Task: estimate the AK13 result for GaSF [P3m1, trigonal].
Answer: computed band gap E_g 4.54 eV

Task: estimate the r2SCAN meta-GGA result for RuRb2I6 [Fm-3m, cubic].
Answer: cell length a 11.32 Å, mass density 4.737 g/cm³ and mean NN distance 2.996 Å

Task: estimate the rSCAN result for LaZn2GeC [Cmcm] (+1.6% biaxial strain in the (001) plane).
Answer: DOS within ~0.2 eV of E_F 0.406 states/eV per atom

Q: What does SevenNet-0 (machine-learned potential) give for In3CuAg8 [P3m1, trigonal]?
A: The formation energy is 0.07 eV atom⁻¹.

Task: estimate the HSE12s result for TaPd6Sb [P4/mmm] (remark: without LO-TO splitting).
Answer: top zone-centre optical mode 213 cm⁻¹

Task: estimate the LAK result for VTiGe2 [Pmm2, orthorhombic] (biaxial ε_∥ = +3%, (100) plane).
Answer: DOS within ~0.2 eV of E_F 0.616 states/eV per atom and ⟨v_F⟩ 4.438 10⁵ m/s

Q: What does r2SCAN+rVV10 give for NiGeS2 [P4/nmm]?
A: The mass density is 4.348 g/cm³, the mean NN distance is 2.278 Å, the cell length a is 4.270 Å, the lattice parameter c is 8.189 Å and the S-site bond length averaged over the 4 nearest neighbours is 2.354 Å.

Q: What does PET-OMAD-S (machine-learned potential) give for AlIn2As3 [P-3m1, trigonal]?
A: The compression modulus is 69 GPa.